Computed values

1. Co2Fe (space group I4/mcm), (101) surface, 8.6 Å film: TASK calculated bandgap 0.00 eV
2. MgTi (space group P4/nmm): hybrid DFT (HSE06) calculated bandgap 0.00 eV
3. RuPtNi3Al5 intermetallic (space group P4mm, No. 99), (110) surface plane, d_slab = 6.3 Å: HSE12 calculated bandgap 0.00 eV
4. MoRhPt intermetallic (space group I4mm, No. 107), (110) surface plane, d_slab = 5.8 Å: BEEF-vdW calculated bandgap 0.00 eV